DFT results

formula; symmetry; case; functional; result
monoclinic Pa3Tc2RhSn3; C2/m; -; r2SCAN; magnetic moment 0.0 μB per atom
rhombohedral LiCuS; R-3m; -; r2SCAN+D4 with the gap of HSE06; lower wavelength bound of a waveguide's anomalous-dispersion regime 727 nm
trigonal Ti3CN2; P-3m1; -; r2SCAN; magnetic moment 0.0 μB per atom
Mg3MnO4; Cmmm; temperature: 300; r2SCAN+U; "four-phonon contribution to the total scattering rate of heat-carrying phonons at 300 K (BTE, r2SCAN+U) 8.0 %; phonon mean free path at 50% cumulative lattice thermal conductivity at 300 K (BTE, r2SCAN+U) 62.1 nm"
cubic LuVRu2; Fm-3m; -; HSE06; formation energy per atom -0.4 eV atom⁻¹
cubic Li2IrSb; F-43m; -; r2SCAN+rVV10, for the best-conducting or the mean polarisation; E_pl of the lowest plasmon mode (best-conducting or average polarization) 3.31 eV
D022 TaPd3; -; -; r2SCAN with the coupling to phonons; r2SCAN Sommerfeld coefficient 3.68 mJ/(mol K²)
orthorhombic HfGeSi; Cmcm; -; optB86b-vdW; magnetic moment 0.0 μB per atom